TiTaVSi6 in P2; DFT-LDA; volume per atom 13.3 Å3/atom